Calculated properties

formula; symmetry; case; theory; remark; V/N [A^3/atom]
B4N3P; Pm; -; DFT-HSE06; -; 7.2
IrRhZnGa; F-43m; -; PET-OMAD-S (machine-learned potential); -; 13.3
Si3GeSn2; I-4m2; +3% isotropic strain within the (001) plane; DFT-r2SCAN; -; 26.1
Pb4SnTe5; R-3m; -2% isotropic strain within the (0001) plane; DFT-PBEsol; -; 32.3
TaRhRuCu; F-43m; -; DFT-r2SCAN; -; 14.2
AgIn2AsTe2; I-4m2; -; DFT-r2SCAN; -; 32.1
Ni2AgZn; P4/mmm; 6 GPa; DFT-PBEsol; -; 12.0
MgTiAuPt; F-43m; -; MACE-MPA-0 (machine-learned potential); -; 16.6
In3TeSeS; P3m1; -; SevenNet-l3i5 (machine-learned potential); doubtful: it relaxed to a cell whose proportions differ from the given one's by over 8%; 27.4
YAgS2; P-421m; -; DFT-r2SCAN; -; 21.9
La2MgZnN; P4/mmm; 3 GPa; SevenNet-l3i5 (machine-learned potential); -; 21.8
ZnScAsSe; R3m; -; PET-OMat-S (machine-learned potential); -; 26.4
Al2RuPd; Fm-3m; -; WC; -; 13.6
Au2HgSnS3Te; Cm; -; DFT-r2SCAN; -; 27.1
NiSnGe; F-43m; -; HISS; -; 17.3
RuIr5; Cmmm; -; DFT (LDA); -; 13.6
CuAuAg4; C2/m; -; DFT-PBEsol; -; 15.9
Ni5Cu; P4/mmm; -; PET-OMat-S (machine-learned potential); -; 10.9
AlGaSe5; I-4; -; PET-OMAD-S (machine-learned potential); -; 23.6
CsAg2RhF6; R-3; -; DFT-r2SCAN; -; 17.7
ordered Si0.5Ge0.5; P4322; under uniaxial strain of -1.2% in the [001] direction; GFN1-xTB (tight binding); -; 23.0
ordered BaHf0.5Zr0.5Au2Ga2; Imm2; -; DFT-r2SCAN; -; 22.9
RbMg4P2As; P4/mmm; under uniaxial strain of +1.2% in the [100] direction; PBEsol+D3(BJ); -; 23.5
Hf4NbWAl6; C2/m; -; HISS; -; 17.6